Computed values

Calculations on triclinic strontium bismuth platinum oxide Sr4BiPt4O11 (P-1) with DFT-HSE06 yield a computed least direct gap of 0.78 eV. Calculations on orthorhombic La-Au-Sn compound La2Au3Sn6 (Cmcm) with DFT-r2SCAN yield an electrons per atom (filled shells, La 5d) of 2.3, a band centre from the Fermi level (filled shells, La 5d) of -2.45 eV, an electrons per atom (filled shells, La 4f) of 0.2, a band centre from the Fermi level (filled shells, La 4f) of -1.70 eV, an electrons per atom (filled shells, Au 5d) of 9.6 and a band centre from the Fermi level (filled shells, Au 5d) of -5.02 eV.